Simulation summary

Formula & System & Theory & Remark & Isotropic ¹¹⁵In hyperfine coupling a [MHz] & Axial ¹¹⁵In hyperfine coupling b (A∥ = a + 2b) [MHz] \\
\hline
bixbyite In2O3 & Fe(In), charge 0, spin 5/2, on the In site with 6 O at a mean 2.19 Å, about C2 symmetry, nucleus: In with 6 O at 2.17 to 2.21 Å, 3.8 Å from the atom with the most spin, mean of 2 alike & HSE06 & the isotropic part lacks core polarization & 3.04 & 0.62 \\